First-principles data

Calculations on the rupture of the Ge–N bond of Ge(OH)3-NHGe(OH)3 (a molecular model of the oxidised surface of germanium nitride) by the HF2⁻ anion in water (3 further explicit waters, etchant at 1 mol/L, associative path) with ωB97M-V/SMD//B3LYP-D4 (remark: this method missed its lab check) yield an electronic energy of the post-reactive complex measured from the reactants at infinite separation of -101.6 kJ/mol.